{"formula": "Sc6GeC2S3", "sg": "C2/m", "xc": "DFT-r2SCAN", "colour CIELAB (L*)": 67, "colour CIELAB (a*)": -1, "colour CIELAB (b*)": 1, "colour CIELAB (C*)": 2}
{"formula": "LaTaGe3", "sg": "P63/mmc", "xc": "DFT-r2SCAN", "colour CIELAB (L*)": 77, "colour CIELAB (a*)": 1, "colour CIELAB (b*)": 1, "colour CIELAB (C*)": 1}
{"formula": "Sr2MnScO6", "sg": "Fm-3m", "xc": "r²SCAN+U", "colour CIELAB (L*)": 40, "colour CIELAB (a*)": -1, "colour CIELAB (b*)": -10, "colour CIELAB (C*)": 10}
{"formula": "intermetallic RuCuZnGa", "sg": "Pmmm", "xc": "DFT-r2SCAN", "colour CIELAB (L*)": 71, "colour CIELAB (a*)": 5, "colour CIELAB (b*)": 5, "colour CIELAB (C*)": 7}